Calculated properties

| Formula | Case | Theory | Remark | Result |
|---|---|---|---|---|
| Si-O bond breaking by HF(aq) together with H₃O⁺(aq) in a cluster model of HSQ (SiH(OH)₂-OSiH₃) | microsolvated by 3 additional H2O, c(preassociated etchant) = 1 mol/L, associative path | r2SCAN-D4/SMD//B3LYP-D4 | this method missed its lab check | ΔG‡ at 25 °C (maximum rise in G from the reactants or any prior minimum) 56.3 kJ mol⁻¹; log₁₀(k_TST/s⁻¹) per bond (25 °C, [preassociated etchant] = 1 M) 2.9 |
| hydrolysis of the Ge-H bond of Ge(SiH₃)F₂-H (SiGe cluster model) in water | associative pathway in pure water, 3 extra explicit H2O | PBE0-D3(BJ)/SMD//B3LYP-D4 | this method missed its lab check; ωB97M-V's barriers for Ge and SiGe are far above those from measured etch rates | ΔG‡ at 25 °C (maximum rise in G from the reactants or any prior minimum) 106.7 kJ mol⁻¹; log₁₀(k_TST/s⁻¹) per bond (pure H₂O, 25 °C) -5.9 |
| Si–Si bond breaking by HF attack on SiH(SiH₃)₂-SiH₃ in water (cluster model for Si) | extra explicit H2O: 3, etchant: 1 mol/L, pathway: direct, no adduct | r2SCAN-D4/SMD//B3LYP-D4 | this method missed its lab check | ΔG‡ at 25 °C (maximum rise in G from the reactants or any prior minimum) 120.8 kJ mol⁻¹; log10 of the reaction rate per bond in 1/s from the Eyring equation at 25 °C with 1 M etchant -8.4 |
| cleavage of the Ge–Ge bond in Ge(OH)₃-GeH₃ (Ge cluster model) by F⁻ in aqueous solution | 1 M etchant, 3 more waters treated explicitly, associative channel | PBE0-D3(BJ)/SMD//B3LYP-D4 | this method missed its lab check; ωB97M-V's barriers for Ge and SiGe are far above those from measured etch rates | ΔG‡ at 25 °C (maximum rise in G from the reactants or any prior minimum) 124.5 kJ mol⁻¹; log10 of the reaction rate per bond in 1/s from the Eyring equation at 25 °C with 1 M etchant -9.0 |
| hydrolytic Ti–N bond cleavage with H₃O⁺ in acidic aqueous solution (oxidised titanium nitride surface modelled as a Ti(OH)₃-NHTi(OH)₃ cluster) | reactants plus 3 explicit H2O, etchant conc. 1 M, hydrolysis route | ωB97M-V/SMD//B3LYP-D4 | this method missed its lab check; the metal has fewer neighbors than in many solids, so may react far more easily than its film; the metal may hold too few waters; ωB97M-V's barriers on metals are below measured ones; forms with a further bridge, which can be much lower, were left out | ΔG‡ at 25 °C (maximum rise in G from the reactants or any prior minimum) 24.3 kJ mol⁻¹; log10 of the reaction rate per bond in 1/s from the Eyring equation at 25 °C with 1 M etchant 8.5 |
| cleavage of the Zr–O bond by aqueous H₂PO₄⁻ in the Zr(OH)₃-OZr(OH)₃ cluster model of ZrO₂ | with 3 more explicit water molecules and 1 mol dm⁻³ etchant, entering group attaches to the metal first, not the most favourable route found | PBE0-D3(BJ)/SMD//B3LYP-D4 | this method missed its lab check; the metal has fewer neighbors than in many solids, so may react far more easily than its film; the metal may hold too few waters; ωB97M-V's barriers on metals are below measured ones; forms with a further bridge, which can be much lower, were left out | ΔG‡ at 25 °C (maximum rise in G from the reactants or any prior minimum) 49.0 kJ mol⁻¹ |
| aqueous cleavage of the B-O bond of [B(OH)2(OOH)-OH]⁻ by H2O2 (keeping its O-O bond) | dissociative mechanism, 3 additional explicit waters, etchant concentration 1 mol/L | PBE0-D3(BJ)/SMD//B3LYP-D4 | this method missed its lab check | ΔG‡ at 25 °C (maximum rise in G from the reactants or any prior minimum) 58.9 kJ mol⁻¹; log10 of the reaction rate per bond in 1/s from the Eyring equation at 25 °C with 1 M etchant 2.5 |
| aqueous-phase oxidation, with HO₂⁻ as the oxidant, of the germanium–silicon bond in the Ge(OSiH₃)₃-SiH₃ cluster used to model SiGe under its native oxide | reactants plus 3 explicit H2O, etchant conc. 1 M, multistep oxidative route | LC-ωPBE-D3(BJ)/SMD//B3LYP-D4 | this method missed its lab check; another path, with a much lower barrier, may be taken instead; ωB97M-V's barriers for Ge and SiGe are far above those from measured etch rates | ΔG‡ at 25 °C (maximum rise in G from the reactants or any prior minimum) 66.2 kJ mol⁻¹; log10 of the reaction rate per bond in 1/s from the Eyring equation at 25 °C with 1 M etchant 1.2 |
| Cl₂ oxidation of the Ge–Ge linkage of Ge(GeH₃)(OH)₂-GeH₃ (a molecular model of germanium) in water | extra explicit H2O: 3, etchant: 1 mol/L, mechanism: one-step oxidation | LC-ωPBE-D3(BJ)/SMD//B3LYP-D4 | this method missed its lab check; ωB97M-V's barriers for Ge and SiGe are far above those from measured etch rates | ΔG‡ at 25 °C (maximum rise in G from the reactants or any prior minimum) 100.7 kJ mol⁻¹; log10 of the reaction rate per bond in 1/s from the Eyring equation at 25 °C with 1 M etchant -4.8 |
| aqueous cleavage of the Ga-O bond of Ga(OH)2(H2O)-OSi(OH)3 (a cluster model of a silicate of Ga) by acid hydrolysis with H3O⁺ | reactants plus 3 explicit H2O, etchant conc. 1 M, hydrolysis route | LC-ωPBE-D3(BJ)/SMD//B3LYP-D4 | this method missed its lab check; the metal has fewer neighbors than in many solids, so may react far more easily than its film; the metal may hold too few waters; ωB97M-V's barriers on metals are below measured ones; forms with a further bridge, which can be much lower, were left out | ΔG‡ at 25 °C (maximum rise in G from the reactants or any prior minimum) 33.3 kJ mol⁻¹; log10 of the reaction rate per bond in 1/s from the Eyring equation at 25 °C with 1 M etchant 7.0 |
| rupture of the silicon–carbon bond of the low-k organosilicate model compound Si(OSiH₃)₃-CH₃ by H₃PO₄ in an aqueous medium | with 3 extra explicit water molecules and 1 M etchant, via an associative route other than the lowest route identified | r2SCAN-D4/SMD//B3LYP-D4 | this method missed its lab check | ΔG‡ at 25 °C (maximum rise in G from the reactants or any prior minimum) 181.8 kJ mol⁻¹ |
| aqueous cleavage of the As-O bond of As(OH)2-OAs(OH)2 (a cluster model of the native oxide of a III-V compound of As) by water | 3 additional explicit water molecules, pure water, direct pathway without an adduct, not the lowest path found | PBE0-D3(BJ)/SMD//B3LYP-D4 | this method missed its lab check | ΔG‡ at 25 °C (maximum rise in G from the reactants or any prior minimum) 83.9 kJ mol⁻¹ |
| rupture of the silicon–carbon bond of the low-k organosilicate model compound Si(CH₃)₂(OH)-CH₃ by HF in an aqueous medium | dissociative mechanism, 3 additional explicit waters, etchant concentration 1 mol/L | ωB97M-V/C-PCM//B3LYP-D4 | this method missed its lab check | ΔG‡ at 25 °C (maximum rise in G from the reactants or any prior minimum) 167.3 kJ mol⁻¹; log10 of the reaction rate per bond in 1/s from the Eyring equation at 25 °C with 1 M etchant -16.5 |
| solution-phase Ge–H scission by HF (germanium model cluster Ge(GeH₃)₂F–H, water as solvent) | 3 additional explicit water molecules, 1 M etchant, direct pathway without an adduct, not the lowest path found | ωB97M-V/SMD//B3LYP-D4 | this method missed its lab check; ωB97M-V's barriers for Ge and SiGe are far above those from measured etch rates | ΔG‡ at 25 °C (maximum rise in G from the reactants or any prior minimum) 126.2 kJ mol⁻¹ |
| the aqueous cleavage of the Si-Si bond of Si(NH2)3-SiH3 (a cluster model of silicon-rich nitride) by HF | 3 further explicit waters, etchant at 1 mol/L, associative path | LC-ωPBE-D3(BJ)/SMD//B3LYP-D4 | this method missed its lab check; probably overstates the barrier, as another protonated group would leave first | ΔG‡ at 25 °C (maximum rise in G from the reactants or any prior on- or off-path minimum) 61.4 kJ mol⁻¹; log10 of the reaction rate per bond in 1/s from the Eyring equation at 25 °C with 1 M etchant 2.0 |
| H₃O⁺-mediated hydrolysis of the Si–C bond of the SiC or SiCO model cluster Si(OH)₂F-CH₂SiH₃ in water | extra explicit H2O: 3, etchant: 1 mol/L, pathway: direct, no adduct | LC-ωPBE-D3(BJ)/SMD//B3LYP-D4 | this method missed its lab check; probably too high, as the hydronium must stay beside the bond | ΔG‡ at 25 °C (maximum rise in G from the reactants or any prior minimum) 176.9 kJ mol⁻¹; log10 of the reaction rate per bond in 1/s from the Eyring equation at 25 °C with 1 M etchant -18.2 |
| wet chemical oxidation of the Si-Sn bond in SiGeSn (cluster model Si(OH)₃-SnH₃) by aqueous H₂O₂ | alternative path (not the lowest found) via multi-step oxidation, 3 extra explicit waters, 1 M etchant | r2SCAN-D4/SMD//B3LYP-D4 | this method missed its lab check | ΔG‡ at 25 °C (maximum rise in G from the reactants or any prior minimum) 59.2 kJ mol⁻¹ |
| aqueous etch step in which water breaks the Si-H bond of SiH(SiH₃)₂-H (cluster model for silicon) with the aid of HF | 3 additional explicit water molecules, 1 M etchant, direct pathway without an adduct, not the lowest path found | LC-ωPBE-D3(BJ)/SMD//B3LYP-D4 | this method missed its lab check | ΔG‡ at 25 °C (maximum rise in G from the reactants or any prior minimum) 131.8 kJ mol⁻¹ |
| solution-phase Ge–H scission by HF (germanium model cluster GeH(GeH₃)₂–H, water as solvent) | extra explicit H2O: 4, etchant: 1 mol/L, pathway: direct, no adduct | PBE0-D3(BJ)/SMD//B3LYP-D4 | this method missed its lab check; ωB97M-V's barriers for Ge and SiGe are far above those from measured etch rates | ΔG‡ at 25 °C (maximum rise in G from the reactants or any prior minimum) 138.7 kJ mol⁻¹; log10 of the reaction rate per bond in 1/s from the Eyring equation at 25 °C with 1 M etchant -11.5 |
| the aqueous cleavage of the Sn-O bond of Sn(OH)3-OSn(OH)3 (a cluster model of SnO2) by HF | 1 further explicit water, etchant at 1 mol/L, a path on which the metal first binds the new group | PBE0-D3(BJ)/SMD//B3LYP-D4 | this method missed its lab check; the metal has fewer neighbors than in many solids, so may react far more easily than its film; the metal may hold too few waters; ωB97M-V's barriers on metals are below measured ones; forms with a further bridge, which can be much lower, were left out | ΔG‡ at 25 °C (maximum rise in G from the reactants or any prior minimum) 47.4 kJ mol⁻¹; log10 of the reaction rate per bond in 1/s from the Eyring equation at 25 °C with 1 M etchant 4.5 |
| the aqueous cleavage of the Si-N bond of Si(NH2)2F-NHSiH3 (a cluster model of silicon nitride) by water | 2 further explicit waters, in pure water, associative path | r2SCAN-D4/SMD//B3LYP-D4 | this method missed its lab check; ωB97M-V's Si-N barriers are far below those from measured etch rates | ΔG‡ at 25 °C (maximum rise in G from the reactants or any prior minimum) 55.0 kJ mol⁻¹; log₁₀(k_TST/s⁻¹) per bond (pure H₂O, 25 °C) 3.2 |
| cleavage of the Si–O bond in SiH₃-OH by aqueous H₃PO₄ | 1 M etchant, 3 more waters treated explicitly, associative channel | ωB97M-V/SMD//B3LYP-D4 | this method missed its lab check | ΔG‡ at 25 °C (maximum rise in G from the reactants or any prior minimum) 60.1 kJ mol⁻¹; log10 of the reaction rate per bond in 1/s from the Eyring equation at 25 °C with 1 M etchant 2.3; log_10 of the per-bond second-order Eyring rate constant (M⁻¹ s⁻¹) at 25 °C in the dilute limit 2.3 |
| aqueous oxidation of the Si-Si bond of Si(SiH3)(OH)2-SiH3 (a cluster model of silicon) by H2O2 with F⁻ | +3 explicit H2O, [preassociated etchant] = 1 M, stepwise oxidation | ωB97M-V/SMD//B3LYP-D4 | this method missed its lab check | ΔG‡ at 25 °C (maximum rise in G from the reactants or any prior minimum) 58.6 kJ mol⁻¹; log₁₀(k_TST/s⁻¹) per bond (25 °C, [preassociated etchant] = 1 M) 2.5 |
| aqueous oxidation of the Si-Si bond of Si(BH3⁻)(SiH3)(OH)-SiH3 (a cluster model of silicon with boron) by H2O2 | extra explicit H2O: 3, etchant: 1 mol/L, mechanism: one-step oxidation | PBE0-D3(BJ)/SMD//B3LYP-D4 | this method missed its lab check | ΔG‡ at 25 °C (maximum rise in G from the reactants or any prior minimum) 111.3 kJ mol⁻¹; log10 of the reaction rate per bond in 1/s from the Eyring equation at 25 °C with 1 M etchant -6.7 |